Computed values

crystal & space group & theory & K$_{0}$ [GPa] & measured \\
\hline
rock-salt RbBr & Fm-3m & r²SCAN & 14 & bulk modulus = 13.24 GPa (NaCl structure, ultrasonic) \\
CaLa2Bi2 & P4/mbm & r²SCAN & 48 & - \\
Ag$_{8}$Al$_{3}$ & C2/m & r²SCAN & 109 & - \\
La2Pt4ZnSi3 & P-4m2 & r2SCAN+rVV10 & 152 & - \\